Calculated properties

Formula & Symmetry & System & Functional & Result \\
\hline
Sr6TiO8 & Fm-3m & - & r2SCAN & volume 16.8 Å^3/atom \\
MoRu3 & P63/mmc & Ru 3d core level, reference: ruthenium, in space group 194 & r2SCAN & binding energy relative to the Fermi level 279.58 eV; core-level shift -0.42 eV; initial-state shift -0.47 eV; screening contribution to ΔEB 0.05 eV \\